* Zr adatom (single, isolated) on monolayer h-BN: DFT (PBEsol) (remark: the same calculation in r2SCAN+rVV10 missed its lab check on metal adatoms; a closer site of lower spin may have been missed) adsorption energy from the free atom (negative if bound) -1.370 eV
* P_Si–H complex near the Si(001)/HfO2 interface, 0.4 Å deep in Si, interface 1, top HfO2/Si(001) interface: hybrid DFT (HSE06) (remark: one site in one model; includes a wider rearrangement of the stack; this method missed its lab check) transition level above valence band of Si (0/-2) 0.72 eV
* 2H polytype of WSe2 (P63/mmc) with antimony replacing 6.25% of the selenium (2.0×10²¹ dopant atoms per cm³), periodically doped bulk layered solid, neutral dopants, cell held at the pristine r2SCAN+rVV10 size and shape, no spin-orbit interaction: HSE06 on r2SCAN+rVV10 geometries (remark: this method missed its lab check) optical effective mass along c (undoped host with as many holes in rigid bands) 1.50 m_e, optical effective mass perpendicular to c (undoped host with as many holes in rigid bands) 0.687 m_e
* Ni2Al3 in P-3m1, W diffusing by the vacancy mechanism, on the Ni sublattice, in a pair with one Ni vacancy: RPBE on r2SCAN geometries (remark: the same calculation in r2SCAN missed its lab check; an upper bound) activation energy of diffusion at a fixed vacancy concentration 1.48 eV
* hexagonal GaN, Be at an interstitial site next to a substitutional Be impurity at the Ga site (Be_{i}–Be_{Ga}), charge +1, Cs symmetry, local vibrational mode: the 4th highest of 10, mostly of atoms other than the defect's Be and Be, in a phonon gap: DFT (r2SCAN) (remark: its lab check passed, but had no case like this) harmonic wavenumber 510 cm-1
* orthorhombic antipolar ZrO2 (space group No. 61, Pbca) containing magnesium on 6.25% of its cation sites and charge-balancing oxygen vacancies on 3.12% of its O sites, in-plane cell vectors of the polar phase's (111) plane scaled by 0% biaxial strain, own orientation of lowest energy, one special quasi-random Zr30Mg2O62 cell: HSE06 on r2SCAN+rVV10 geometries (remark: not checked against measurements) energy relative to the polar Pca21 film 0.6 meV per formula unit
* O-covered NiAl(110) at a coverage of 8.7 O atoms/nm², starting from the clean surface, simulation cell with a 0.92 nm² cross-section parallel to the surface: r2SCAN+rVV10 (remark: a rebuilt layer, which a real surface needn't reach) number of broken back bonds in the cell 44
* Si(100)-(2×1):F with F–Si–Si–F dimers, Ta atom (in C8H24N4Ta; bonded to 4 N, and to F of the surface) of reacted Ta(NMe2)5 (split into C8H24FN4Ta (with F from the slab, with no bond to the surface) and C2H6N (on Si)), surface coverage 0.85 nm⁻²: PBEsol ΔSCF on r2SCAN+rVV10 geometries (remark: its lab check passed, but had no case like this; its calibration, in a metal, may not carry over; other products may be lower; less sure for a transition metal in a compound) core-level Ta 4f7/2 binding energy (from the vacuum level of the adsorbate-free surface, calibrated to one measured line) 29.80 eV
* ordered Mg0.5Zn0.5O in Pmc21, substitutional B impurity at the Mg site (B_{Mg}), alloy with an ordered atomic arrangement: HSE06 + a hydrogenic model with r2SCAN's band mass (remark: the host's gap may be too narrow; this method missed its lab check) transition level above valence band (+1/0) 3.78 eV, transition level below conduction band (+1/0) 0.08 eV
* SiH3CH3 adsorbed on Mo/Si-terminated tetragonal MoSi2(110): optB88-vdW//rev-vdW-DF2 (remark: the same calculation in rev-vdW-DF2 missed its lab check) adsorption energy (negative if bound) -1.22 eV, formation energy (against CH4(g), SiH4(g) and H2(g)) -0.98 eV
* bare zinc-blende ZnS(110), surface Zn atom (bonded to 3 S, and to O of the adsorbate; 0.3 Å below the adsorbate-free surface's top heavy atom; one of 2 alike) beside intact adsorbed MoO2Cl2, surface coverage 0.82 nm⁻²: r2SCAN ΔSCF on r2SCAN+rVV10 geometries (remark: its lab check passed, but had no case like this; its calibration, in a metal, may not carry over) core-level Zn 2p3/2 binding energy (from the vacuum level of the adsorbate-free surface, calibrated to one measured line) 1027.19 eV
* C54-TiSi2(001), restructured from the clean surface, after adsorbing 5.1 N per nm², removal of one surface atom as Ti(g), simulation cell with a 1.57 nm² cross-section parallel to the surface: r2SCAN+rVV10 (remark: not checked against measurements; a rebuilt layer, which a real surface needn't reach; an upper bound) removal energy (at the easiest site found, with any ligands taken from the surface) 7.30 eV
* monoclinic HfO2 in P21/c, Ag on Hf's site, charge +2, spin 1/2, about C1 symmetry, nucleus: O with 3 Hf at 2.15 to 2.21 Å, with the most spin: hybrid DFT (HSE06) isotropic ¹⁷O hyperfine coupling a -48.8 MHz, axial ¹⁷O hyperfine coupling b (A∥ = a + 2b) -120 MHz, quadrupole coupling eQVzz/h of ¹⁷O -12.9 MHz, field-gradient asymmetry η 0.05, net spin on the atom (in its Voronoi cell) 0.777 electrons, net s spin on the atom (in its PAW sphere) 0.012 electrons
* (001) face of fluorinated anatase TiO2 with terminal F at 4.7 nm⁻² and a HF coverage of 0.8 nm⁻², simulation cell with a 1.28 nm² cross-section parallel to the surface: r2SCAN+rVV10 (remark: a rebuilt layer, which a real surface needn't reach) mean Bader charge (added H bonded to 1 O) 0.63 e, mean H-O bond length (added H bonded to 1 O) 0.968 Å
* wurtzite AlN in P63mc, vacancy on the N sublattice next to a substitutional Sc impurity at the Al site (V_{N}–Sc_{Al}), charge -2, spin 1/2, about C1 symmetry, nucleus: Sc with 3 N at 2.13 to 2.18 Å, part of the defect and with the most spin: hybrid DFT (HSE06) (remark: not checked against measurements; the sign means little, as η is near 1) quadrupole coupling eQVzz/h of ⁴⁵Sc -10.0 MHz, field-gradient asymmetry η 0.98
* R3m InGaZnO4 with 11.1% of the Zn atoms replaced by B (1.4×10²¹ cm⁻³), crystal with separate Ga and Zn layers, neutral dopants in a periodic supercell, undoped r2SCAN lattice parameters, Cs site symmetry, without SOC: HSE06 on r2SCAN geometries (remark: this method missed its lab check; another form is close in energy, and other methods may prefer it) rise of the absorption edge (undoped host with as many electrons in rigid bands) 1.341 eV, optical effective mass (undoped host with as many electrons in rigid bands) 0.455 m_e, unscreened plasma energy (undoped host with as many electrons in rigid bands) 2.03 eV
* bixbyite Y2O3, Mn-for-Y substitution, charge +1, spin 3/2, on the Y site with 6 O at a mean 2.28 Å, about S6 symmetry, nucleus: Y with 6 O at 2.24 to 2.37 Å, 3.44 Å from the atom with the most spin, mean of 6 alike: DD-PBE0 on HSE06 geometries (remark: hardly checked against measurements for such a metal; the isotropic part lacks core polarization) isotropic ⁸⁹Y hyperfine coupling a -1.98 MHz, axial ⁸⁹Y hyperfine coupling b (A∥ = a + 2b) -0.24 MHz
* Cu in Fm-3m, ordered alloy with cadmium at a site fraction x = 1/16 on the copper sublattice, neutral Cu15Cd cell of space group Im-3m, uniaxial tension along [110], other stress components relaxed: DFT (r2SCAN) distance between the Cu-Cu neighbours that the load stretches most (at 0% tensile strain) 2.506 Å, distance between the Cu-Cu neighbours that the load stretches most (at 1% tensile strain) 2.536 Å, distance between the Cu-Cu neighbours that the load stretches most (at 2.5% tensile strain) 2.583 Å, distance between the Cu-Cu neighbours that the load stretches most (at 5% tensile strain) 2.664 Å, distance between the Cu-Cu neighbours that the load stretches most (at 6.2% tensile strain) 2.706 Å, distance between the Cu-Cu neighbours that the load stretches most (at 7.5% tensile strain) 2.751 Å
* amorphous indium gallium zinc oxide with an atomic ratio of In:Ga:Zn = 1:3:2, In atom (bonded to 6 O; 3.80 Å from the defect) at an O vacancy (charge +2; the missing O was bonded to 1 In, 2 Ga and 1 Zn; nearest metals In at 2.1 Å, Zn at 2.3 Å, Ga at 2.4 Å, Ga at 2.4 Å and In at 2.8 Å): LAK on r2SCAN geometries (remark: such values missed their lab check, which had only other elements; a learned potential made the glass) quadrupole coupling C_Q of ¹¹⁵In 48 MHz
* Cl in place of Si at the coincidence-lattice heterointerface of C54 TiSi2(001) and body-centred cubic Ta(110), 1.18 nm²/solute atom, surface cells 6:15, twist θ = 10.7°, ε(Ta) = 1.6% and 0.2%, a < b < c: RPBE (remark: the same calculation in r2SCAN missed its lab check; an idealized interface, with no sites tried inside the Ta; the conductor would break within itself first) Rice-Wang change in the work of separation per solute atom (negative if embrittling) (solute on the Ta fracture surface) -3.19 eV
* diamond (C), O substitutional next to a Ge substitutional (O_{C}–Ge_{C}), charge -1, spin 1/2, about C1 symmetry, nucleus: O with 1 C at 1.31 Å and 1 Ge at 1.71 Å, part of the defect, 1.88 Å from the atom with the most spin: PBEsol on HSE06 geometries (remark: the sign means little, as η is near 1) quadrupole coupling eQVzz/h of ¹⁷O -8.38 MHz
* surface reaction CH3CH2OH* → CH3CH2O* + H* on the (111) face of rhodium at an initial methylcyclopentadienyl (MeCp) coverage of 1.9 nm⁻², 1.57 nm² of surface per periodic cell: harmonic transition-state theory on optB88-vdW//rev-vdW-DF2 (remark: the same calculation in rev-vdW-DF2 missed its lab check on clean surfaces' barriers; any barrier to entering the layer is left out) log10 of the reaction probability per collision from the gas (300 °C, if the layer doesn't block it) -1.6
* 3C-GaP, substitutional Ti impurity at the Ga site (Ti_{Ga}), charge 0, spin 1/2, about D2 symmetry, nucleus: P with 3 Ga at 2.35 to 2.37 Å and 1 Ti at 2.42 Å, 2.42 Å from the atom with the most spin, mean of 4 alike: PBEsol on HSE06 geometries (remark: another electronic state than HSE06's) net spin on the atom (in its Voronoi cell) 0.008 electrons
* reaction Mo((CH3)3CN)2(N(CH3)2)2* → Mo((CH3)3CN)2(CH3NCH2)(N(CH3)2)* + H* on Si-terminated Mo5Si3(110): r2SCAN+rVV10//rev-vdW-DF2 (remark: the same calculation in rev-vdW-DF2 missed its lab check) activation barrier from the adsorbed reactant 1.12 eV, energy of the transition state relative to the gas-phase reactant -1.49 eV
* one Sc atom on free-standing pristine monolayer 1T-HfSe2, at the transition state for passing through: r2SCAN+rVV10 distance from the sheet's mid-plane 0.74 Å, Bader charge of Sc 1.52 e, shortest Sc-Se distance 2.53 Å, shortest Sc-Hf distance 2.84 Å, deformation energy of the sheet 4.11 eV
* hydrogen-passivated Si0.5Ge0.5(100)-2×1 surface (one H on each dimer atom), C atom (in C7H7O; bonded to H and 2 C; one of 5 alike) of reacted benzaldehyde (turned into C7H7O (with H from the slab, on Si)), surface coverage 0.82 nm⁻²: HSE06 ΔSCF on r2SCAN+rVV10 geometries (remark: not checked against measurements; one random arrangement of the alloy; other products may be lower) core-level C 1s binding-energy shift (relative to C bonded to H and 2 C in gaseous benzaldehyde, a mean over 5 such atoms) -1.53 eV
* the aqueous conversion of [Ru(C2H8N2)3]³⁺ (octahedral, doublet, ligand bound by 6 amine N) to [Ru(C2H8N2)2(C2H9N2)(OH)]³⁺ (octahedral, doublet, ligand bound by 5 amine N, protonated at amine N), balanced by liquid water; ligand, in any protonation state: ethylenediamine: r2SCAN-D4/SMD//B3LYP-D4 with no outer waters (remark: not checked against measurements) standard Gibbs energy change at 25 °C 19.2 kJ/mol
* m-ZrO2, substitutional La impurity at the Zr site next to a substitutional Cl impurity at the O site (La_{Zr}–Cl_{O}), charge +1, spin 1/2, on the O site with 3 Zr at a mean 2.09 Å, about C1 symmetry, nucleus: Zr with 6 O at 2.04 to 2.23 Å and 1 Cl at 2.60 Å, 4.94 Å from the atom with the most spin: PBEsol on HSE06 geometries (remark: this charge is never the stable one) quadrupole coupling eQVzz/h of ⁹¹Zr -42.9 MHz, net spin on the atom (in its Voronoi cell) 0.017 electrons
* the gas-phase ligand exchange RhCl(CO)2 + In(CH3)3 → Rh(CH3)(CO)2 + In(CH3)2Cl: PW6B95-D3(BJ)//ωB97X-D3(BJ) (remark: not checked against measurements) reaction enthalpy at 298 K -24.6 kJ/mol
* 4H-SiC, substitutional O impurity at the C site next to a substitutional N impurity at the C site (O_{C}–N_{C}), both defect sites at hexagonal (h) C positions, net magnetization 0 μB in charge state +3 and 1 μB in charge state +2: DD-r2SCAN (remark: the pair isn't bound at some charges; one vibration describes it poorly; such values missed their lab check) Huang Rhys factor (charge +3, from the geometry of charge +2) 23, effective phonon energy (charge +3, along the +3/+2 configuration coordinate) 49 meV, Huang Rhys factor (charge +2, from the geometry of charge +3) 11, effective phonon energy (charge +2, along the +3/+2 configuration coordinate) 47 meV, emission width at 0 K (hole capture at charge +2) 0.40 eV
* BPSG with an atomic ratio B:P:Si = 3:2:14 (modeled as Si28B6P4O75), reaction Si-O + HBr → Si-Br + H-O of one molecule with one Si-O bond, at one typical 1.63 Å bond of the attacked SiO4 unit, leaving O shared by 2 Si with a bond angle of 141°, transition-state values: r2SCAN+rVV10 (remark: the glass is a bond-switching model) imaginary wavenumber with the rest of the glass held still 42 cm-1, distance from the attacked Si to the leaving O 1.84 Å, distance from the attacked Si to the molecule's Br 2.77 Å, distance from the molecule's Br to the transferred H 1.81 Å, distance from the leaving O to the transferred H 1.06 Å
* protolysis reaction SnCl4(g) + HN(CH3)2(g) → Sn(N(CH3)2)Cl3(g) + HCl(g): ωB97M-V//ωB97X-D3(BJ) reaction enthalpy at 298 K 61.2 kJ/mol, Gibbs energy of reaction at 100 °C and 1 bar 63.9 kJ/mol, Gibbs energy of reaction at 200 °C and 1 bar 64.9 kJ/mol, Gibbs energy of reaction at 300 °C and 1 bar 65.8 kJ/mol, Gibbs energy of reaction at 400 °C and 1 bar 66.7 kJ/mol